Calculated properties

| formula | symmetry | system | functional | result |
|---|---|---|---|---|
| Ru₂RhNiAl₄ | P4mm | - | HSE06 hybrid DFT | volume 12.8 Å³/atom |
| Ti₄O₅ | I4/m | +3% strain along the [001] axis, no transverse cell relaxation | PBEsol+DMFT | calculated band gap 0.00 eV |
| AcInOS₂ | P4/nmm | - | RS-DDH | calculated smallest direct gap 2.762 eV |
| VPd₅Si | P4/mmm | - | LDA (VWN) | magnetic moment 0.19 μB/atom |